Calculated properties

Compound; Symmetry; Case; Theory; Result
SrMgCdN2; I4mm; -; DFT (PBEsol); wavenumber of the lowest-lying optical phonon at the Brillouin zone centre (negative if imaginary) -178.3 cm-1
wurtzite-derived Zn2PN3; -; ε_[100] = -2%, uniaxial; DFT (PBEsol); "wavenumber of the lowest-lying optical phonon at the Brillouin zone centre (negative if imaginary) 127.3 cm-1; mean high-frequency relative permittivity 5.464; isotropically averaged refractive index n(λ → ∞) 2.337"
NiO2; P63mc; +0.75% biaxial strain in the (0001) plane; HSE06+D3; wavenumber of the lowest-lying optical phonon at the Brillouin zone centre (negative if imaginary) 25.38 cm-1
TiZr2Mg; P4/mmm, #123; -; optB88-vdW; wavenumber of the lowest-lying optical phonon at the Brillouin zone centre (negative if imaginary) 108.0 cm-1
LaMgGa2Al; I-4m2; -; HSE06 hybrid DFT; wavenumber of the lowest-lying optical phonon at the Brillouin zone centre (negative if imaginary) 78.77 cm-1
Zn2Pt2LaEu; P-3m1, #164; -; DFT (PBEsol); wavenumber of the lowest-lying optical phonon at the Brillouin zone centre (negative if imaginary) 63.15 cm-1
Al2PNbO8; Cmmm, #65; -; SevenNet-l3i5 (machine-learned potential); wavenumber of the lowest-lying optical phonon at the Brillouin zone centre (negative if imaginary) -76.21 cm-1
Ti3W2Ta4; P-3m1, #164; -; EAM (force field); wavenumber of the lowest-lying optical phonon at the Brillouin zone centre (negative if imaginary) 69.69 cm-1
Hf2MoN3; Immm; -; r2SCAN meta-GGA; wavenumber of the lowest-lying optical phonon at the Brillouin zone centre (negative if imaginary) -109.5 cm-1
CuAgTi2; P4mm, #99; with the lattice vectors of Hf2AgCu; r2SCAN meta-GGA; wavenumber of the lowest-lying optical phonon at the Brillouin zone centre (negative if imaginary) 104.9 cm-1
CaBaC4N4S4; C2, #5; -; DFT (PBEsol); "wavenumber of the lowest-lying optical phonon at the Brillouin zone centre (negative if imaginary) 28.30 cm-1; mean high-frequency relative permittivity 3.640; isotropically averaged refractive index n(λ → ∞) 1.908"
AgCs2Cl7; I4/mmm, #139; ε_[001] = +1.6%, uniaxial; DFT (PBEsol); wavenumber of the lowest-lying optical phonon at the Brillouin zone centre (negative if imaginary) 33.96 cm-1
SrCaAuZn; Amm2; -; DFT (PBEsol); "wavenumber of the lowest-lying optical phonon at the Brillouin zone centre (negative if imaginary) 79.12 cm-1; electron-phonon coupling parameter 0.329; electron mean free path at 300 K 8.751 nm"
GaB2P2Sb; P3m1, #156; -; DFT (PBEsol); "wavenumber of the lowest-lying optical phonon at the Brillouin zone centre (negative if imaginary) 83.38 cm-1; mean phonon thermal conductivity κph at a temperature of 300 K 61.20 W/(m K); κL perpendicular to c at 300 K 66.89 W/(m K); lattice thermal conductivity in the c direction at 300 K 49.84 W/(m K); isotopically pure lattice thermal conductivity κ_pure at 300 K, averaged over x, y and z 67.76 W/(m K)"
Sn2GeS2Se4; P3m1, #156; -; optB88-vdW; wavenumber of the lowest-lying optical phonon at the Brillouin zone centre (negative if imaginary) 18.55 cm-1
CuZnBa4O6; C2/m, #12; -; r2SCAN meta-GGA; wavenumber of the lowest-lying optical phonon at the Brillouin zone centre (negative if imaginary) 56.82 cm-1
V3Mn; Cmmm; -; r2SCAN meta-GGA; wavenumber of the lowest-lying optical phonon at the Brillouin zone centre (negative if imaginary) 142.6 cm-1
In2Al5As4Bi3; R3m, #160; -; DFT (PBEsol); wavenumber of the lowest-lying optical phonon at the Brillouin zone centre (negative if imaginary) 16.40 cm-1
AlMg2In3Y3La3; Imm2, #44; -; MACE-MPA-0 (machine-learned potential); wavenumber of the lowest-lying optical phonon at the Brillouin zone centre (negative if imaginary) 41.38 cm-1
Na2Mg2PBi; P4mm, #99; -; DFT (PBEsol); wavenumber of the lowest-lying optical phonon at the Brillouin zone centre (negative if imaginary) 54.66 cm-1
NiGaSb; R-3m; -; PET-OMat-S (machine-learned potential); wavenumber of the lowest-lying optical phonon at the Brillouin zone centre (negative if imaginary) 61.08 cm-1
Al2Ga2ScN5; R3m, #160; ε_biax = -1% in the (0001) plane; HSE12; wavenumber of the lowest-lying optical phonon at the Brillouin zone centre (negative if imaginary) 62.20 cm-1
Rh2BaGeAs; I4mm, #107; ε_biax = +3% in the (001) plane; DFT (PBEsol); wavenumber of the lowest-lying optical phonon at the Brillouin zone centre (negative if imaginary) 81.95 cm-1
B19 IrW; Pmma, #51; ε_biax = -2.25% in the (010) plane; SevenNet-0 (machine-learned potential); wavenumber of the lowest-lying optical phonon at the Brillouin zone centre (negative if imaginary) 69.82 cm-1